Calculated properties

Q: What does PBE0-D3(BJ)//ωB97X-D3(BJ) give for gas-phase SiHBrI2 fragmenting into SiHI2 and atomic bromine (remark: not checked against measurements)?
A: The bond dissociation energy at 0 K is 3.68 eV.

Task: estimate the r2SCAN on HSE06 geometries result for a N interstitial in w-aluminium nitride (charge 0, spin 1/2, about Cs symmetry, nucleus: Al with 4 N at 1.87 to 1.90 Å, 4.44 Å from the atom with the most spin, mean of 2 alike) (remark: the isotropic part lacks core polarization).
Answer: isotropic ²⁷Al hyperfine coupling a 4.83 MHz and axial ²⁷Al hyperfine coupling b (A∥ = a + 2b) 0.71 MHz